Computed values

reaction Ru(CH3)Cp(CO)2* → RuCp(CO)2* + CH3* on Ru(0001) precovered with 6.3 CH3 per nm², simulation cell of 1.59 nm² in the surface plane by r2SCAN+rVV10//rev-vdW-DF2 (remark: the same calculation in rev-vdW-DF2 missed its lab check on clean surfaces' barriers; the layer rearranges into a higher form than its reference, and a lower one may exist; the search may have missed a lower arrangement of the layer) -> transition-state energy relative to the adsorbed reactant 0.82 eV, change in apparent activation energy relative to the clean surface, both measured from the gas phase 2.11 eV
SiCl3F(ads) → SiCl3(ads) + F(ads) on HfSi(210) (Si termination, b < c < a setting) by RPBE//rev-vdW-DF2 (remark: the path may rise further; only an estimate, as no saddle converged; further bonds break past the saddle; the reactant is unbound in this method, so this means little) -> transition-state energy relative to the adsorbed reactant 0.06 eV
Ti(C6H6)2/Ti5Si3(0001) with mixed Si/Ti termination by r2SCAN+rVV10//rev-vdW-DF2 (remark: the same calculation in rev-vdW-DF2 missed its lab check on binding energies; run without spin, with rev-vdW-DF2's change with spin added) -> harmonic Gibbs free energy of adsorption at 10 Pa and 200 °C -1.27 eV, harmonic Gibbs free energy of adsorption at 10 Pa and 300 °C -0.97 eV, harmonic Gibbs free energy of adsorption at 10 Pa and 400 °C -0.67 eV
wurtzite AlN [P63mc], Mg on Al's site next to S on N's site, charge +1, spin 1/2, about Cs symmetry, nucleus: N with 3 Al at 1.90 to 1.96 Å and 1 Mg at 2.12 Å, with the most spin by HSE06 hybrid DFT -> net p-electron spin within the atom's projector augmented-wave sphere 0.460 electrons
tin on the gallium site with added fluorine near the interface of a-Al2O3 on a-InGaZnO4, 0.6 angstroms inside the InGaZnO4 (amorphous) from interface 1 by HSE06 hybrid DFT (remark: one site in one model; the passivant doesn't stay bonded at the defect; its depth differs with its charge; not checked against measurements) -> EB, positive when bound, relative to interstitial F 6.3 Å deep in amorphous InGaZnO4, EF at the centre of the amorphous InGaZnO4 gap 0.69 eV, Eb (positive if bound) vs. interstitial F 6.3 Å into amorphous InGaZnO4, EF at the conduction band minimum of amorphous InGaZnO4 0.69 eV
non-crystalline Ga-Zn oxide of metal composition Ga:Zn = 1:1, O atom (bonded to 2 Ga and 1 Zn; 2.90 Å from the defect) at interstitial H (charge -1; as a hydroxyl; nearest metals Ga at 2.5 Å, Ga at 2.6 Å, Zn at 2.6 Å, Zn at 2.9 Å and Zn at 3.4 Å) by HSE06 on r2SCAN geometries (remark: such values missed their lab check; a learned potential made the glass; metals trap two of the electrons; includes a lasting rearrangement of the glass) -> C_Q (e²qQ/h) of ¹⁷O 4.54 MHz
amorphous In2O3, O atom (neighbours In at 2.10 Å (which has 4 O), In at 2.14 Å (6 O), In at 2.17 Å (5 O), In at 2.52 Å (6 O); 2.51 Å from the defect) at an O vacancy with one H 3.3 Å away (charge 0; as H on metal; the missing O was bonded to 3 In; the metals nearest to the vacant site are In at 1.6 Å, In at 2.1 Å, In at 2.4 Å, In at 3.1 Å and In at 3.8 Å) by r2SCAN meta-GGA (remark: not checked against measurements; a learned potential made the glass; this form is never the stable one in HSE06) -> isotropic component of the ¹⁷O hyperfine tensor -63.4 MHz, ¹⁷O hyperfine principal value (smallest in magnitude) -52.6 MHz, intermediate-magnitude ¹⁷O A-tensor principal component -52.8 MHz, ¹⁷O hyperfine principal value (largest in magnitude) -84.8 MHz
amorphous mixed oxide of indium, gallium and zinc in the atomic proportions 1:1:4, Zn atom (bonded to 4 O; 3.25 Å from the defect) at an O vacancy (charge 0; the missing O was bonded to 2 In and 2 Zn; nearest metals In at 1.5 Å, Zn at 1.8 Å, Zn at 2.2 Å, Ga at 3.0 Å and In at 3.1 Å) by LAK on r2SCAN geometries (remark: such values missed their lab check; a learned potential made the glass) -> ⁶⁷Zn C_Q 40.1 MHz
clean (110) surface of AlAs, reaction PH2C(CH3)3(g) → PHC(CH3)3* + H* (dissociative adsorption; PHC(CH3)3 goes to the Al atom and H to the As atom) at two bonded surface atoms (bare Al and bare As), periodic cell with a 1.36 nm² cross section by r2SCAN+rVV10 -> length of the new phosphorus–aluminum bond in the reaction product 2.34 angstrom, length of the new hydrogen–arsenic bond in the reaction product 1.51 angstrom
OH-terminated α-cristobalite SiO2(101) with 4.9 OH nm⁻² as single silanols, reaction O-AlEt2* + H2 → O-AlHEt* + C2H6 (co-reactant's ligand exchange; following O-H* + AlEt3 → O-AlEt2* + C2H6; the grafted Al is bonded to one O and one OH of the surface), periodic cell with a 1.63 nm² cross section by RPBE//r2SCAN+rVV10 (remark: not checked against measurements) -> E(pre-reaction complex) − E(surface) − E(gas-phase reactant) 0.04 eV, net energy change from isolated reactants to isolated products -0.59 eV, reaction energy at the best site found, after byproduct desorption and relative to the separated reactants -0.74 eV, pre-desorption reaction energy E_rxn (vs. separated reactants) 0.06 eV
Zn2SnO4 [P4122], K on Zn's site, on the 4c site with 4 O neighbours at a mean 1.99 Å by r2SCAN meta-GGA -> unpaired electron count at charge 0 1, unpaired electron count at charge -1 0.0
zircon-type hafnium orthosilicate, pair made of F replacing O and N replacing O, charge -1, spin 1/2, about Cs symmetry, nucleus: F with 2 Hf at 2.04 to 2.29 Å, part of the defect, 2.57 Å from the atom with the most spin by DD-PBE0 on HSE06 geometries (remark: this charge is never the stable one) -> isotropic ¹⁹F hyperfine coupling constant -4.08 MHz, anisotropic hf coupling A_aniso of ¹⁹F (A∥ = A_iso + 2A_aniso) 1.04 MHz, Voronoi atomic spin population ρ 0.000 electrons
bare Pt(111), surface Pt atom (bonded to 9 Pt, and to O of the adsorbate; level with the adsorbate-free surface's top heavy atom; one of 6 alike) beside reacted O3 (split into O2 (on Pt) and O (on Pt)), coverage 0.94 per nm² by PBEsol ΔSCF on r2SCAN+rVV10 geometries (remark: other products may be lower) -> Pt 4f7/2 core-level binding energy relative to EF (calibrated against one experimental peak) 71.13 eV, platinum 4f7/2 core-electron binding energy shift (ΔCEBE) from the same level in the substrate 0.07 eV
Ta [Im-3m], Ar trapped at a vacancy, Ar next to 9 Ta by r2SCAN meta-GGA -> energy quantum of the softest of the three localised argon vibrations with the host held fixed 19 meV, ħω_2 of Ar in the frozen host (ω1 ≤ ω2 ≤ ω3) 19 meV, highest of the three localised-mode energies of argon (frozen host) 20 meV
(0001)-oriented hexagonal La2O3 with a hydroxylated surface carrying 10.0 OH sites per nm², O atom (in C7H12NOZr; bonded to H and Zr; accepting 2 H bonds from O) of the adsorbed product of the step O-Zr(C5H5)(NMe2)2* + H2O → O-Zr(C5H5)(NMe2)(OH)* + HNMe2 (earlier: ZrCp(NMe2)3 binds at O-H and loses NMe2 as HNMe2), areal coverage of 0.83 per square nanometer by PBEsol ΔSCF on r2SCAN+rVV10 geometries (remark: its lab check passed, but had no case like this; one of several forms of this termination; the surface is metastable, as it has a lower form; the substrate's O line converged slowly; the product may have lower forms; a little less sure, as it converged slowly) -> oxygen 1s core-electron binding energy shift (ΔCEBE) from the same level in the substrate 2.28 eV
clean (100) surface of TiN, surface N atom (bonded to 5 Ti, and to Al of the adsorbate; level with the adsorbate-free surface's top heavy atom) beside the adsorbed product of the step AlMe3 → AlMe2* + Me*, areal coverage of 0.86 per square nanometer by r2SCAN on r2SCAN+rVV10 geometries (remark: the program warned about the relaxation's electronic state; the product may have lower forms) -> ground-state partial charge on N from Bader analysis -2.02 e, QTAIM charge of N in the presence of the core hole, including the hole's charge -1.63 e